Simulation summary

Q: What does revPBE give for the (110) surface plane of chalcopyrite CuTlSe2 (4.1 Å thick)?
A: The calculated band gap Eg is 0.3 eV.

Q: What does LAK give for a neutral H interstitial in C15 YIr2 (Fd-3m) (24-atom cell, Y-rich) (remark: doubtful: it includes the strain energy of another functional's geometry)?
A: The E_form is 0.5 eV.

Task: estimate the DFT-PBEsol result for monoclinic GaAlO3 (Cm, #8).
Answer: length of lattice vector a 12.07 Å, lattice constant b 2.981 Å and unit-cell parameter c 5.720 Å

Q: What does DFT-PBE give for Si at a substitutional site in rhombohedral Sb (biaxial ε∥ = +1.5% on (0001), doping level 1/32)?
A: The density of states within about 0.4 eV of the Fermi energy is 0.279 states/eV per atom.

Task: estimate the DFT-r2SCAN result for a neutral O interstitial in monoclinic MgZn2O3 (Cm, #8) (pure-element reservoirs, 36-atom supercell).
Answer: E_form 1.5 eV

Q: What does DFT-PBE give for rhombohedral TaAl (R-3m, #166)?
A: The density of states within about 0.2 eV of the Fermi energy is 0.630 states/eV per atom and the mean Fermi velocity ⟨vF⟩ is 4.737 10⁵ m/s.

Q: What does AM05 give for Cd on the Ga site (site 2 of 4) in triclinic Ga2AlSb3 (P1, #1) (substituted fraction x = 1/8) (remark: doubtful: it includes the strain energy of another functional's geometry)?
A: The substitution energy is 0.8 eV.

Q: What does DFT (LDA) give for a sheet of InGaSSe (P3m1) (1 layer) (remark: doubtful)?
A: The valence band maximum below the vacuum level is 5.9 eV.

Task: estimate the DFT-r2SCAN result for trigonal In2AlAsSb2 (P3m1, #156).
Answer: length of lattice vector a 4.429 Å and unit-cell parameter c 10.93 Å

Task: estimate the DFT-PBE result for orthorhombic ZrWS2 (Pmm2, #25).
Answer: compression modulus 173 GPa

Q: What does DFT-PBEsol give for a neutral Al-on-Ga antisite defect in rhombohedral GaAl3O6 (R3, #146) (supercell size: 40 atoms)?
A: The average outward relaxation of the first-neighbor shell around the defect is -0.052 Å and the largest atomic shift in the host crystal is 0.065 Å.

Task: estimate the DFT (LDA) result for Ti substituting for Sc (site 1 of 3) in YSc3O6 (R3) (1 in 12) (remark: doubtful: it includes the strain energy of another functional's geometry).
Answer: substitution energy 2.1 eV